Formula	Space group	System	Method	Remark	Result	lab value
hexagonal TiSiC$_2$	P6$_3$mc	-	PET-OMat-S (machine-learned potential)	-	bulk elastic modulus 173 GPa	-
GeSi3O8	P2/m	-1% biaxial strain in the (001) plane	DFT-PBEsol	-	effective mass of electrons 0.46 m_0	-
hexagonal NbMoNi$_6$	P-6m2	-	DFT-r2SCAN	-	volume per atom 11.8 A^3/atom	-
hexagonal Ti$_3$Co$_3$GeSi$_2$	P-62m	-1.6% equibiaxial strain in (0001)	DFT-PBE	-	strain perpendicular to the (0001) plane 1.535 %	-
cubic LiRh$_2$As	Fm-3m	at a pressure of 3 GPa	DFT-PBEsol	-	volume per atom 12.4 A^3/atom	-
rhombohedral NaNO$_3$	R3m	-	DFT-PBE	-	static k value 7.8	NaNO3 (R-3c): static permittivity 5.2 (293 K)
LaScP	I4/mmm	-	PET-OMAD-S (machine-learned potential)	without LO-TO splitting	ω$_{max}$(Γ) 325 cm⁻¹	-
CsCl-type YRh	-	-	DFT-PBEsol	without LO-TO splitting	ω$_{max}$(Γ) 146 cm⁻¹	-